First-principles data

[PBEsol on HSE06 geometries] zinc-blende Si0.5Ge0.5, defect pair of a B-for-Si substitution and a Si monovacancy, an ordered alloy, charge 0, spin 1/2, about Cs symmetry, nucleus: Ge with 3 Si at 2.40 to 2.41 Å, with the most spin: spin density integrated over the atom's Voronoi cell = 0.276 electrons
[detailed balance with unit sticking on rev-vdW-DF2] adsorbed HF on the Al-terminated γ-TiAl(110) surface (remark: this method missed its lab check on binding energies; some starts fell apart, so it may be short-lived): log10 k_des(200 °C) in s⁻¹ = 11.1, log10 k_des(300 °C) in s⁻¹ = 11.4, log10 k_des(400 °C) in s⁻¹ = 11.7